DFT results

Q: What does PBE give for corundum-type In2O3 in #167 (biaxially strained by +1.2% in the (0001) plane)?
A: The perpendicular strain ε_⊥ along the (0001) normal is -1.175 %.